{"compound": "reaction H2* → 2 H* on Al-terminated Al3Ti(110) precovered with 3.6 N(CH3)2 per nm²", "system": "slab cell with a surface area of 1.4 nm²", "method": "r2SCAN+rVV10//rev-vdW-DF2", "remark": "the same calculation in rev-vdW-DF2 missed its lab check on clean surfaces' barriers; DFT didn't follow the whole path; the clean surface's value is doubtful", "ΔE_TS relative to the clean surface (gas-phase reference for both) [eV]": 0.03}
{"compound": "V_Si near the SiO2/Si(111) interface", "system": "0.7 Å into Si from interface 2, site bonded to 1 O and 3 Si", "method": "TASK", "remark": "one site in one model; shallow levels aren't counted", "energetically favored charge state with E_F at the VBM of silicon [e]": 0.00, "q at E_F = E_CBM of Si [e]": -1}
{"compound": "Ti5Si3", "space_group": "P63/mcm", "system": "interstitial Br, most stable site, Br next to 6 Ti, Br taken from HBr with release of H2", "method": "PBEsol on rescaled r2SCAN geometries", "remark": "not checked against measurements", "solution energy without ZPE correction [eV]": -0.10, "energy of solution corrected for zero-point vibrations using r2SCAN frequencies [eV]": -0.09}
{"compound": "beta-Ga2O3", "space_group": "C2/m", "system": "S on O's site next to Zn on Ga's site, in its lowest form at each charge", "method": "r2SCAN", "remark": "not checked against measurements", "min eig(P_ij), elastic dipole tensor, q = +1, E_F − E_VBM = 0 (positive for expansion) [eV]": 5.8, "P_2 (principal elastic dipole components ordered P_1 ≤ P_2 ≤ P_3, positive = expansive), q = +1, E_F = E_VBM [eV]": 17.4, "highest principal component of the elastic dipole tensor, P_max (charge state +1, Fermi level at the valence band maximum, positive for expansion of the host) [eV]": 20.4}
{"compound": "monoclinic ZrO2", "system": "Ru_Zr center, charge -1, spin 1/2, about C1 symmetry, nucleus: Ru with 6 O at 1.99 to 2.23 Å, part of the defect and with the most spin", "method": "HSE06", "remark": "not checked against measurements; the sign means little, as η is near 1", "C_Q(¹⁰¹Ru) [MHz]": 140, "EFG asymmetry (V_xx − V_yy)/V_zz": 0.95}
{"compound": "reaction Ru(EtCp)2* → Ru(cyclo[C(CHCH3)CHCHCHCH])(EtCp)* + H* on Al-terminated RuAl(100) precovered with 6.2 CH3 per nm²", "system": "slab cell with a surface area of 1.61 nm²", "method": "harmonic transition-state theory on rev-vdW-DF2", "remark": "this method missed its lab check on clean surfaces' barriers; may be too fast, as any rise to the separated fragments isn't counted", "log10 of the forward rate constant in s⁻¹ at 200 °C": -3.9, "log10 of the forward rate constant in s⁻¹ at 300 °C": -0.9, "log10 of the forward rate constant in s⁻¹ at 400 °C": 1.2, "log10 of the reactive sticking probability at 300 °C, assuming no blocking by the layer": -12.9}
{"compound": "Al–As bond cleavage in Al(OH)2(H2O)-AsH2 (a cluster model of AlAs) by OH⁻ in aqueous solution", "system": "microsolvated by 3 additional H2O, c(etchant) = 1 mol/L, bond hydrolysis", "method": "ωB97M-V/SMD//B3LYP-D4", "remark": "this method missed its lab check; includes the metal's uptake of water; the metal may hold too few waters", "ΔE_elec of the reactant complex vs. separated reactants [kJ mol⁻¹]": -145.0, "electronic energy of the first transition state relative to the separated reactants (Al-As breaks) [kJ/mol]": -116.3, "electronic energy of the intermediate relative to the separated reactants (with the bond broken and no new group other than water on the metal) [kJ/mol]": -129.8, "electronic energy of the second saddle point (H transfer) relative to the separated-reactant asymptote [kJ mol⁻¹]": -121.9, "relative electronic energy of the product complex (separated reactants set to zero) [kJ mol⁻¹]": -197.5}
{"compound": "amorphous Ga-Zn oxide (Ga:Zn = 2:1)", "system": "O vacancy holding two H (charge +1; as H2; the missing O was bonded to 2 Ga and 2 Zn; nearest metals Ga at 2.2 Å, Ga at 2.3 Å, Zn at 2.3 Å, Zn at 2.4 Å and Zn at 3.4 Å)", "method": "HSE06 on r2SCAN geometries", "remark": "not checked against measurements; a learned potential made the glass; this form is never the stable one in HSE06", "rms width of the whole ESR spectrum from In, Ga and H hyperfine coupling [mT]": 50.6, "residual In, Ga and H hyperfine-induced ESR width without the dominant nucleus (SD of the full spectrum about its centre) [mT]": 5.8, "unpaired-spin participation ratio relative to the cell size (about 170 atoms)": 0.051}
{"compound": "van der Waals bilayer of monolayer GaSe-type AlSe on polar monolayer α-In2Se3-type Ga2Se3", "system": "1×1 to 1×1 matching with the polar layer strained, dipole pointing at GaSe-type AlSe on the fourfold side", "method": "HSE06 on r2SCAN+rVV10 geometries", "remark": "not checked against measurements", "valence-band maximum (VBM) aligned to the vacuum above the slab (at a fraction 0.28 of the Γ→M line) [eV]": -5.182, "contribution of layer 1 from the bottom to the valence band maximum [%]": 100, "contribution of layer 2 from the bottom to the valence band maximum [%]": 0.00, "E_C(M) − E_vac,top [eV]": -3.731, "CBM weight on layer 1 from the bottom [%]": 17, "CBM weight on layer 2 from the bottom [%]": 83}
{"compound": "α-Al2O3", "system": "(Va_O–Zn_Al) defect complex, charge 0, spin 1/2, about C1 symmetry, nucleus: O with 3 Al at 1.80 to 1.94 Å and 1 Zn at 2.17 Å, 2.17 Å from the atom with the most spin", "method": "HSE06", "isotropic ¹⁷O hyperfine constant A_iso [MHz]": -23.6, "electron–nuclear dipolar coupling constant T for ¹⁷O (A∥ = A_iso + 2T) [MHz]": -5.13, "site spin magnetisation (Voronoi-cell integration) [electrons]": 0.031, "spin-up minus spin-down s occupation in the atom's PAW sphere [electrons]": 0.003, "local p-channel spin population (PAW-sphere projection) [electrons]": 0.024}
{"compound": "amorphous In-Ga oxide (In:Ga = 1:5)", "system": "Ga atom (bonded to 4 O; 3.05 Å from the defect) at interstitial H (charge -1; as a hydroxyl; nearest metals Ga at 2.4 Å, Ga at 2.5 Å, In at 2.6 Å, Ga at 3.0 Å and Ga at 3.1 Å)", "method": "r2SCAN", "remark": "such values missed their lab check; a learned potential made the glass; metals trap two of the electrons, and in HSE06 such forms are almost never as stable as charge +1", "gallium-71 quadrupolar coupling C_Q [MHz]": -17.6, "electric-field-gradient (EFG) asymmetry η": 0.51}
{"compound": "MgZnSe2", "space_group": "P-4m2", "system": "Rh on Mg's site, an ordered alloy", "method": "DD-RSH-CAM", "remark": "less sure for a partly filled d or f shell; a charge may not be stable", "(1+/2+) double donor level above the valence band [eV]": 0.16, "(1+/2+) double donor level below the conduction band [eV]": 3.60}